Computed values

* Sc6FeTe2 [P-62m], (10-10) surface plane: r²SCAN (remark: on (10−10), next to Sc) dissociation barrier of adsorbed CH4 (r2SCAN) 0.65 eV, r2SCAN activation energy for CH4 dissociation from the gas phase 0.517 eV, E_FS(CH4 dissociation, adjacent fragments, r²SCAN) -1.50 eV, DFT-r2SCAN transition-state energy for bond cleavage in CH4 0.52 eV
* CuGaTeS [Cc], (010) surface plane: r²SCAN (remark: on (010), C next to Ga, H to Ga and S) dissociation barrier of adsorbed CH4 (r2SCAN) 1.91 eV, r2SCAN activation energy for CH4 dissociation from the gas phase 1.83 eV, DFT-r2SCAN transition-state energy for bond cleavage in CH4 1.83 eV
* Ba8Nb7O24 [P3m1], (0001) surface plane: r²SCAN (remark: on the Ba side of (0001), C next to Ba and Nb, H to O) dissociation barrier of adsorbed CH4 (r2SCAN) 2.74 eV, r2SCAN activation energy for CH4 dissociation from the gas phase 2.59 eV, DFT-r2SCAN transition-state energy for bond cleavage in CH4 2.59 eV
* niobium monosulfide (NbS) [P-6m2], (10-10) surface plane: r²SCAN (remark: on the Nb side of (10−10), next to Nb) dissociation barrier of adsorbed CH4 (r2SCAN) 0.46 eV, E_FS(CH4 dissociation, adjacent fragments, r²SCAN) -0.79 eV, DFT-r2SCAN transition-state energy for bond cleavage in CH4 0.31 eV